DFT (r2SCAN) predicts that a Ga atom (bonded to 4 O; 3.21 Å from the defect) at an O vacancy holding one H (charge -1; as H on metal; the missing O was bonded to 2 Ga and 1 Zn; nearest metals Ga at 2.0 Å, Ga at 2.2 Å, In at 2.6 Å, Zn at 2.6 Å and Ga at 3.3 Å) in InGaZnO4 (amorphous, low density, 5.24 g/cm³) (remark: such values missed their lab check; a learned potential made the glass; it may ionize in a larger cell; metals trap two of the electrons, and in HSE06 such forms are almost never as stable as charge +1) has a nuclear quadrupole coupling constant C_Q of ⁷¹Ga of 21.1 MHz and an EFG asymmetry parameter η of 0.88.
HSE06 on r2SCAN geometries gives a Ga atom (bonded to 4 O; 3.00 Å from the defect) at interstitial H (charge +1; as a hydroxyl; nearest metals Ga at 2.4 Å, In at 2.7 Å, In at 2.7 Å, Ga at 3.0 Å and Zn at 3.3 Å) in amorphous InGaZnO_x (In/Ga/Zn molar ratio 1/3/2) (remark: such values missed their lab check; a learned potential made the glass) a nuclear quadrupole coupling constant C_Q of ⁷¹Ga of -7.6 MHz.
DFT (r2SCAN) gives a Ga atom (bonded to 4 O; 3.72 Å from the defect) at an O vacancy (charge +2; the missing O was bonded to 3 In and 1 Zn; nearest metals In at 2.4 Å, In at 2.4 Å, In at 2.5 Å, Zn at 2.5 Å and Zn at 3.2 Å) in amorphous InGaZnO_x (In/Ga/Zn molar ratio 4/1/1) (remark: such values missed their lab check; a learned potential made the glass) a nuclear quadrupole coupling constant C_Q of ⁷¹Ga of -19.4 MHz and an EFG asymmetry parameter η of 0.76.
LAK on r2SCAN geometries gives a Ga atom (bonded to 4 O; 3.01 Å from the defect) at an O vacancy holding one H (charge +1; as H on metal; the missing O was bonded to 3 Ga; nearest metals Ga at 1.7 Å, Ga at 1.8 Å, Ga at 2.4 Å, Ga at 3.0 Å and Ga at 3.1 Å) in a-Ga2O3 (remark: such values missed their lab check; a learned potential made the glass; includes a lasting rearrangement of the glass) a nuclear quadrupole coupling constant C_Q of ⁷¹Ga of -8.4 MHz.
DFT (r2SCAN) predicts that a Ga atom (bonded to 5 O at 1.93 to 2.00 Å) in amorphous In-Ga-Zn oxide (In:Ga:Zn = 1:1:2) (defect-free, quenched sample 1) (remark: such values missed their lab check; a learned potential made the glass) has a nuclear quadrupole coupling constant C_Q of ⁷¹Ga of 18.0 MHz and an EFG asymmetry parameter η of 0.53.
LAK on r2SCAN geometries gives a Ga atom (bonded to 5 O; 3.90 Å from the defect) at an O vacancy holding one H (charge -1; as H on metal; the missing O was bonded to 3 In and 1 Zn; nearest metals In at 1.7 Å, In at 2.1 Å, In at 2.5 Å, In at 2.7 Å and Zn at 3.7 Å) in amorphous In-Ga-Zn oxide (In:Ga:Zn = 3:1:2) (remark: such values missed their lab check; a learned potential made the glass; it may ionize in a larger cell; metals trap two of the electrons, and in HSE06 such forms are almost never as stable as charge +1) a nuclear quadrupole coupling constant C_Q of ⁷¹Ga of -20.2 MHz.
r2SCAN with semicore states gives a Ga atom (bonded to 5 O at 1.90 to 2.00 Å) in amorphous In-Ga oxide (In:Ga = 1:2) (defect-free, quenched sample 2) (remark: such values missed their lab check; a learned potential made the glass; the sign means little, as η is near 1) a nuclear quadrupole coupling constant C_Q of ⁷¹Ga of 17.4 MHz.
HSE06 on r2SCAN geometries predicts that a Ga atom (bonded to 5 O at 1.89 to 2.00 Å) in amorphous InGaZnO_x (In/Ga/Zn molar ratio 2/2/1) (pristine structure from quench run 6) (remark: such values missed their lab check; a learned potential made the glass) has a nuclear quadrupole coupling constant C_Q of ⁷¹Ga of 21.2 MHz.
DFT (r2SCAN) gives a Ga atom (bonded to 5 O; 3.08 Å from the defect) at interstitial H (charge -1; as a hydroxyl; nearest metals Ga at 2.3 Å, Zn at 2.8 Å, Ga at 3.0 Å, Ga at 3.1 Å and Ga at 3.1 Å) in amorphous ternary oxide containing gallium and zinc in a mole ratio of 5 to 1 (remark: such values missed their lab check; a learned potential made the glass; metals trap two of the electrons, and in HSE06 such forms are almost never as stable as charge +1) a nuclear quadrupole coupling constant C_Q of ⁷¹Ga of 20.5 MHz and an EFG asymmetry parameter η of 0.77.
LAK on r2SCAN geometries predicts that a Ga atom (bonded to 4 O at 1.82 to 1.89 Å) in amorphous In-Ga oxide (In:Ga = 3:1) (defect-free, quenched sample 4) (remark: such values missed their lab check; a learned potential made the glass) has a nuclear quadrupole coupling constant C_Q of ⁷¹Ga of 19.9 MHz.
LAK on r2SCAN geometries predicts that a Ga atom (bonded to 5 O; 2.29 Å from the defect) at interstitial H (charge +1; as a hydroxyl; nearest metals Ga at 2.3 Å, Zn at 2.4 Å, Ga at 2.5 Å, Ga at 2.9 Å and In at 3.3 Å) in amorphous InGaZnO_x (In/Ga/Zn molar ratio 2/1/2) (remark: such values missed their lab check; a learned potential made the glass; includes a lasting rearrangement of the glass) has a nuclear quadrupole coupling constant C_Q of ⁷¹Ga of -10.2 MHz.
HSE06 on r2SCAN geometries predicts that a Ga atom (bonded to 4 O; 3.89 Å from the defect) at an O vacancy holding one H (charge +1; as H on metal; the missing O was bonded to 3 Ga; nearest metals Ga at 1.8 Å, Ga at 2.0 Å, Ga at 2.2 Å, Ga at 3.1 Å and Zn at 3.1 Å) in amorphous In-Ga-Zn oxide (In:Ga:Zn = 1:4:1) (remark: such values missed their lab check; a learned potential made the glass; the sign means little, as η is near 1) has a nuclear quadrupole coupling constant C_Q of ⁷¹Ga of 11.7 MHz.